DFT results

According to CCSD(T)//ωB97X-D3(BJ), gaseous Ba(OH) (name: hydroxobarium) (remark: not checked against measurements) has an IE_v of 4.54 eV, an adiabatic IP of 4.53 eV, a VEA of 0.69 eV, an AEA of 0.74 eV and a vertical photodetachment energy of the anion of 0.73 eV. According to r²SCAN-D4//ωB97X-D3(BJ), gaseous In(EtCp)Me2 (name: (ethylcyclopentadienyl)dimethylindium) (remark: not checked against measurements) has an IE_v of 7.54 eV, an ionization energy (adiabatic, cation rearranged) of 6.98 eV, an adiabatic electron affinity including structural rearrangement of the anion of 0.64 eV and a vertical detachment energy of the rearranged anion of 1.47 eV. At the PBE0-D3(BJ)//ωB97X-D3(BJ) level, gaseous MoCl5(NHtBu) (name: (tert-butylamido)pentachloromolybdenum) (remark: not checked against measurements; the neutral has a lower form) shows an IE_v of 9.62 eV, a VEA of 3.85 eV and an electron affinity (adiabatic, anion in loosely held pieces) of 4.91 eV. According to CCSD(T)//ωB97X-D3(BJ), gaseous BH3(OH2) (name: aquatrihydridoboron) (remark: not checked against measurements) has an IE_v of 11.27 eV and an adiabatic IP of 9.58 eV. According to PBE0-D3(BJ)//ωB97X-D3(BJ), gaseous TiH3Cl (name: chlorotrihydridotitanium) (remark: not checked against measurements) has an IE_v of 11.25 eV, an ionization energy (adiabatic, cation rearranged) of 7.66 eV, a VEA of 1.58 eV, an AEA of 2.01 eV and a vertical photodetachment energy of the anion of 2.27 eV. At the B2GP-PLYP-D3(BJ)//ωB97X-D3(BJ) level, gaseous GaI2 (name: gallium diiodide) (remark: not checked against measurements) shows an IE_v of 8.11 eV, an adiabatic IP of 7.32 eV and an AEA of 3.08 eV. According to B2GP-PLYP-D3(BJ)//ωB97X-D3(BJ), gaseous SeO2(OH)2 (name: dihydroxodioxoselenium) (remark: not checked against measurements) has an IE_v of 12.22 eV, an adiabatic IP of 11.38 eV, a VEA of 0.12 eV, an AEA of 1.76 eV and a vertical photodetachment energy of the anion of 3.65 eV. According to B2GP-PLYP-D3(BJ)//ωB97X-D3(BJ), gaseous Ag(PMe3) (name: (trimethylphosphine)silver) (remark: not checked against measurements) has an IE_v of 5.18 eV, an adiabatic IP of 5.09 eV, a VEA of 0.04 eV, an electron affinity (adiabatic, anion in loosely held pieces) of 0.88 eV and a vertical electron detachment energy of the weakly bound anionic fragment complex of 1.34 eV.